First-principles data

compound & space group & system & functional & γ_surf [J/m2] \\
\hline
Ba2SrO3 & Fddd & (103) surface, ending in Ba2SrO3 over Ba2SrO3 & r2SCAN & 0.45 \\
barium lanthanum silver sulfide (BaLaAgS3) & Cmcm & (011) surface plane, outermost layer Ag, subsurface S & r2SCAN+rVV10 & 0.65 \\
KMnF4·H2O & C2/c & (101) surface, ending in K over FH & r2SCAN+U & 0.33 \\
monoclinic AgO & - & (10-1) surface plane, outermost layer O, subsurface 2 Ag & r2SCAN & 0.99 \\